{"formula": "tetragonal SrSnO2", "sg": "P4mm", "xc": "SCAN", "calculated smallest direct gap [eV]": 1.460}
{"formula": "tetragonal Ge2CO2", "sg": "I-4m2", "case": "(001) in-plane biaxial strain of -2.4%, no out-of-plane cell relaxation", "xc": "DFT (LDA)", "calculated smallest direct gap [eV]": 1.926}
{"formula": "cubic ordered HfSn0.75Ge0.25", "sg": "P-43m", "xc": "hybrid DFT (HSE06)", "calculated smallest direct gap [eV]": 0.324}
{"formula": "trigonal Cd5HgS2Se4", "sg": "P3m1", "xc": "DFT (PBE)", "calculated smallest direct gap [eV]": 0.201}
{"formula": "monoclinic ordered Sc0.8Ga0.2N", "sg": "C2/m", "case": "biaxially strained by +2% in the (100) plane", "xc": "DFT (LDA)", "calculated smallest direct gap [eV]": 1.158}
{"formula": "orthorhombic HfSn3O8", "sg": "Cmmm", "case": "biaxially strained by -1% in the (001) plane", "xc": "HSE06@PBE", "calculated smallest direct gap [eV]": 3.424}
{"formula": "PbSnO2", "case": "sheet", "xc": "LDA (VWN)", "calculated smallest direct gap [eV]": 2.441}
{"formula": "ordered In0.5Ga0.5S", "case": "sheet, uniaxial ΔL/L0 = +3% along the in-plane direction orthogonal to a shortest lattice vector", "xc": "PBE0@PBE", "calculated smallest direct gap [eV]": 3.411}